Simulation summary

[r²SCAN+rVV10] clean TiN(100), surface Ti atom (bonded to 5 N, and to N of the adsorbate; 0.3 Å above the adsorbate-free surface's top heavy atom) beside the adsorbed product of the step SiH3* → SiH2* + H* (earlier: SiH3(NiPr2) dissociates at its bond to NiPr2), adsorption density 0.86 nm⁻² (remark: the product may have lower forms): smallest bonded Ti–N distance = 2.09 angstrom, maximum Ti–N bond length = 2.40 angstrom, bond length between surface Ti and adsorbate N = 1.94 angstrom